r2SCAN+rVV10 gives a substrate-free ZrO2 film 6 cation layers thick, cut parallel to the (101) plane of the tetragonal P42/nmc crystal (indexed on a 3.6 × 3.6 × 5.2 Å cell, bare, doped with 1 Nb for Zr and 1 N for O per 45 Å² cell, dopants in the outermost cation layer) (remark: not checked against measurements) an average effective coordination number of Nb of 4.2, an average nearest-neighbor bond length of Nb of 1.934 Å, a mean QTAIM charge of Nb of 2.69 e, an average number of cations coordinated to N of 4, an average nearest-neighbor bond length of N of 2.170 Å and a mean QTAIM charge of N of -1.60 e.